{"formula": "Y6GaAs2", "case": "thin (10-10)-oriented layer, about 14 Å thick (on the ordered crystal's own axes)", "xc": "SG4", "workfunction [eV]": 2.85}
{"formula": "(110) Ru2AuAl3 surface", "sg": "P4/mmm", "case": "4.3 Å film", "xc": "r2SCAN+SOC", "workfunction [eV]": 4.74}
{"formula": "Ta4Mo", "case": "thin (100)-oriented layer, about 11 Å thick ({210} on the underlying cubic axes)", "xc": "DFT (PBEsol)", "workfunction [eV]": 4.07}
{"formula": "(110) WNi3Zn2 surface", "sg": "P4/mmm", "case": "5.6 Å film", "xc": "r2SCAN-L", "workfunction [eV]": 4.50}
{"formula": "(001) BaPtAl2 surface", "sg": "Cmcm", "case": "3.7 Å film", "xc": "HSE12s", "workfunction [eV]": 3.12}
{"formula": "InSb2Se", "case": "neutral antisite Se on the In sublattice (Se_In) in a sheet, 36-atom cell", "xc": "TM", "remark": "doubtful", "workfunction [eV]": 5.33}
{"formula": "(100) TiAgIn surface", "sg": "C2/m", "case": "7.1 Å film", "xc": "DFT (PBEsol)", "workfunction [eV]": 4.19}
{"formula": "(100) CaCu2Al2 surface", "sg": "P4/nmm", "case": "8.3 Å film", "xc": "MS-PBEl", "workfunction [eV]": 3.79}
{"formula": "(001) IrRh8 surface", "sg": "I4/mmm", "case": "7.6 Å film", "xc": "HSE06 hybrid DFT", "workfunction [eV]": 5.30}
{"formula": "(10-11) IrRh2In4 surface", "sg": "R-3m", "case": "3.8 Å film", "xc": "HSE06 hybrid DFT", "workfunction [eV]": 3.64}
{"formula": "Mo4C3", "sg": "R3m", "case": "(11-20) surface, 6.0 Å film", "xc": "r2SCAN+SOC", "workfunction [eV]": 4.24}
{"formula": "(100) Pt7AlGe2 surface", "sg": "I4/mmm", "case": "4.0 Å film", "xc": "r2SCAN meta-GGA", "workfunction [eV]": 5.06}
{"formula": "Cu5Sn", "sg": "Cmmm", "case": "(100) surface, 3.8 Å film", "xc": "HSE06 hybrid DFT", "workfunction [eV]": 4.18}
{"formula": "ZrAuGa", "case": "thin (11-20)-oriented layer, about 9 Å thick, with Ag for the outermost Au", "xc": "DFT-LDA", "workfunction [eV]": 4.37}
{"formula": "NiAuSnSb", "case": "thin (11-20)-oriented layer, about 10 Å thick (on the ordered crystal's own axes), with Ge for the outermost Sn", "xc": "r2SCAN meta-GGA", "workfunction [eV]": 4.74}
{"formula": "(110) LaYAgCu surface", "sg": "F-43m", "case": "7.6 Å film", "xc": "r2SCAN+SOC", "workfunction [eV]": 3.04}
{"formula": "(110) Ni4CuAl5 surface", "sg": "P4/mmm", "case": "8.2 Å film", "xc": "HSE12", "workfunction [eV]": 4.80}
{"formula": "(11-20) AgCu3Al2 surface", "sg": "P3m1", "case": "8.2 Å film", "xc": "DFT (PBEsol)", "workfunction [eV]": 4.46}
{"formula": "(001) TaCo2B4 surface", "sg": "Immm", "case": "12.4 Å film", "xc": "DFT (PBEsol)", "workfunction [eV]": 5.10}
{"formula": "(10-10) Ca2RhZn3 surface", "sg": "P63/mmc", "case": "4.6 Å film", "xc": "DFT (PBEsol)", "workfunction [eV]": 2.60}
{"formula": "(101) CaPd2Au4 surface", "sg": "I4/mmm", "case": "4.2 Å film", "xc": "rev-vdW-DF2", "workfunction [eV]": 5.33}
{"formula": "TiMo2Al", "sg": "F-43m", "case": "(110) surface, 11.0 Å film", "xc": "WC", "workfunction [eV]": 4.55}
{"formula": "(100) Y3CuO surface", "sg": "Cmcm", "case": "5.3 Å film", "xc": "HSE06 hybrid DFT", "workfunction [eV]": 2.74}
{"formula": "ZrCu2Zn", "sg": "Fm-3m", "case": "(110) surface, 4.3 Å film", "xc": "DFT (PBEsol)", "workfunction [eV]": 4.27}
{"formula": "(110) Mg3Ir2Ag surface", "sg": "P4/mmm", "case": "6.7 Å film", "xc": "r2SCAN meta-GGA", "workfunction [eV]": 4.35}
{"formula": "(110) Ti5Co3Al2 surface", "sg": "P4/mmm", "case": "4.0 Å film", "xc": "PBEsol+SOC", "workfunction [eV]": 4.08}
{"formula": "(010) Pt5Pd4 surface", "sg": "Immm", "case": "16.5 Å film", "xc": "DFT (PBEsol)", "workfunction [eV]": 5.25}
{"formula": "(110) RhPt5Pd4 surface", "sg": "P4/mmm", "case": "5.8 Å film", "xc": "DFT (PBEsol)", "workfunction [eV]": 5.47}
{"formula": "(001) Sr3AgIn surface", "sg": "Cmcm", "case": "8.5 Å film", "xc": "HSE06 hybrid DFT", "workfunction [eV]": 2.95}
{"formula": "Rh2Ni3", "case": "thin (0001)-oriented layer, about 10 Å thick ({111} on the underlying cubic axes), with Pt for the outermost Ni", "xc": "HISS", "workfunction [eV]": 5.88}
{"formula": "(001) Ni3Cu4 surface", "sg": "C2/m", "case": "5.2 Å film", "xc": "r2SCAN+rVV10", "workfunction [eV]": 4.45}
{"formula": "(101) TaNb9 surface", "sg": "P4/mmm", "case": "12.8 Å film", "xc": "DFT (PBEsol)", "workfunction [eV]": 3.74}